DFT results

(dimethylamino)trimethylsilane adsorbed on TiN(111), with a full layer of NH in the places of the next N (0.93 nm² cell) was studied in transition-state theory on optB88-vdW//r²SCAN+rVV10 (remark: not checked against measurements), where its Arrhenius activation energy of molecular desorption (250 °C) equals 0.67 eV, its log10 of the rate constant of molecular desorption in s⁻¹ (150 °C) equals 9.6, its log10 of the rate constant of molecular desorption in s⁻¹ (250 °C) equals 11.1, its log10 of the rate constant of molecular desorption in s⁻¹ (350 °C) equals 12.1 and its log10 of the rate constant of molecular desorption in s⁻¹ (450 °C) equals 12.9.
Within r2SCAN meta-GGA, magnesia (space group Fm-3m) (shear plane (111), shear direction [-1-12], remaining stresses zero) (remark: past the first instability in r2SCAN) is found to have a volume change (at 17.5% shear strain) of 3.6 %, a volume change (at 21% shear strain) of 5.0 %, a volume change (at 24.5% shear strain) of 6.6 %, a volume change (at 28% shear strain) of 8.2 %, a volume change (at 31.5% shear strain) of 10.0 % and a volume change (at 35% shear strain) of 11.9 %.
aqueous [Cu(NCS)(H2O)5]⁺ (octahedral, doublet, ligand bound by 1 N; ligand, in any protonation state: thiocyanate) was studied in ωB97M-V/SMD//B3LYP-D4 with no outer waters, where its HOMO energy equals -8.784 eV, its LUMO energy (may be a diffuse state) equals -0.921 eV, its continuum solvation energy equals -365.5 kJ/mol and its dipole moment (about the center of mass) equals 15.71 D.
O vacancy with added H near the amorphous SiO2/amorphous InGaZnO4 interface (model 2) (3.2 Å deep in a-InGaZnO4, measured from interface 1) was studied in r2SCAN meta-GGA (remark: one site in one model; the passivant doesn't stay bonded at the defect; includes a wider rearrangement of the stack; an unsure charge correction; not checked against measurements), where its binding energy (positive if bound) relative to a free H atom (Fermi level at the CBM of amorphous InGaZnO4) equals 4.28 eV.
Within r2SCAN meta-GGA, a free-standing 0.62 nm thick (111) film of Cu (space group Fm-3m) (3 atomic layers, with 9 Cl atoms/nm² adsorbed in an ordered layer on the top face, 300 K, current along [10-1], by projection on atomic spheres) (remark: the adsorbed atoms are so close that they probably repel and overlap) is found to have a share of the ballistic conductance (on the adsorbed Cl) of 17.0 %, a share of the ballistic conductance (layer 1 from the top) of 25.7 %, a share of the ballistic conductance (layer 2 from the top) of 27.4 % and a share of the ballistic conductance (layer 3 from the top) of 29.9 %.
GaEt3 adsorbed on Si(100)-(2×1), with one H on each dimer atom (coverage 0.85 per nm², intact) was studied in HSE06-D3//r²SCAN+rVV10 (remark: not checked against measurements), where its adsorption energy (negative if bound) equals -0.77 eV.
Ru(0001)-supported Pd5 cluster (most stable configuration found, no reaction with the surface) was studied in DFT (PBEsol) (remark: the same calculation in r2SCAN+rVV10 missed its lab check), where its binding energy per atom against isolated adatoms (positive if bound) equals 0.34 eV, its energy per atom relative to the bulk metal equals 0.00 eV, its binding energy per atom against free atoms (positive if bound) equals 4.45 eV and its energy to split into adsorbed clusters of 3 and 2 atoms equals 0.73 eV.
Within PBE0-D3(BJ), the gas-phase reaction Ag(mmp) → Ag + mmp (mmp: 1-methoxy-2-methyl-2-propoxo) (remark: not checked against measurements) is found to have a bond dissociation enthalpy at 298 K of 182.0 kJ/mol and a reaction entropy at 298 K and 1 bar of 130 J/(mol K).
Within DD-RSH-CAM, interstitial Ta in 2H-WSe2 (space group P63/mmc) is found to have a distance from the Ta atom to its nearest neighbour, Se (charge +2) of 2.60 Å, a distance from the Ta atom to its nearest neighbour, Se (charge +1) of 2.60 Å, a distance from the Ta atom to its nearest neighbour, Se (charge 0) of 2.30 Å and a distance from the Ta atom to its nearest neighbour, Se (charge -2) of 2.32 Å.
Within ωB97M-V//r²SCAN+rVV10, the reaction HfCp2Me2 → Hf(C5H5)2Me* + Me* (HfCp2Me2 = bis(cyclopentadienyl)dimethylhafnium) on amorphous Al2O3 with 7.2 OH/nm² (1.11 nm² supercell) (remark: r2SCAN+rVV10 missed its lab check on barriers; includes a surface proton's move; one patch of a glass that a learned potential made; other bonds change too; the slab has a lower form) is found to have an activation barrier (from the adsorbed state) of 1.21 eV.
Within r2SCAN meta-GGA, an In atom (with a share of the trapped electrons; neighbours O at 2.05, 2.19, 2.25 and 2.27 Å; nearest metal Zn at 2.93 Å; 1.76 Å from the defect) at an O vacancy (charge 0; the missing O was bonded to 2 In and 1 Zn; nearest metals Zn at 1.7 Å, In at 1.8 Å, In at 2.3 Å, Ga at 3.2 Å and Ga at 3.2 Å) in a-InGaZnO4 (cooling rate 270 K/ps) (remark: not checked against measurements; a learned potential made the glass; with the core hole its sign may differ) is found to have an initial-state In 1s binding-energy shift (relative to its element's mean in the defect-free film) of -0.21 eV and an initial-state In 1s binding-energy shift (relative to the same atom without the defect) of 0.26 eV.
Within scalar-relativistic r²SCAN, an isolated pair of neutral N and Tl atoms (lowest electronic state found, spin-unrestricted) is found to have an expectation value of S² (1.8 Å apart) of 2.02 and an expectation value of S² (2 Å apart) of 2.04.
Within DFT (PBEsol), Hf0.5Zr0.5O2 with the monoclinic P21/c structure and 12.5% cationic substitution by Ce (epitaxially strained to the (001) plane of the polar phase at -2% biaxial strain, in its own lowest-energy orientation, single Hf14Zr14Ce4O64 SQS) (remark: not checked against measurements; the monoclinic phase is strongly distorted) is found to have a mean static permittivity (at fixed strain) of 21.5, a static permittivity normal to the film (at fixed strain, with its long axis along the film's normal and its twofold axis in the film's plane) of 19.5, a mean optical permittivity of 5.43, a lowest principal static permittivity (at fixed strain) of 19.3, a middle principal static permittivity (at fixed strain) of 20.1 and a highest principal static permittivity (at fixed strain) of 24.9.
CO on the (101) surface of α-cristobalite SiO2 carrying 4.9 Si–CH3 groups per nm² (not dissociated, surface concentration 0.61E14 cm-2) was studied in r²SCAN+rVV10 (remark: at best metastable, as a reacted form is lower in r2SCAN+rVV10), where its net Bader charge on the adsorbate equals 0.00 e and its vacuum level shift on adsorption equals 0.01 eV.
an O vacancy holding one H in amorphous In-Zn oxide (In:Zn = 1:5) (averaged over sites) was studied in DD-PBE0 (remark: a learned potential made the glass; not checked against measurements; in r2SCAN it would probably ionise first at some sites), where its lowest single-hop barrier (charge +1, from H on metal to a hydroxyl) equals 1.35 eV.
Within optB88-vdW//rev-vdW-DF2, the reaction Ta(N(CH3)2)3(NH2)* → Ta(HN(CH3)2)(N(CH3)2)2(NH)* on N-terminated ε-TaN(10-11) (remark: this method puts whole depositions too far uphill) is found to have a reaction energy (each species adsorbed separately) of -0.18 eV.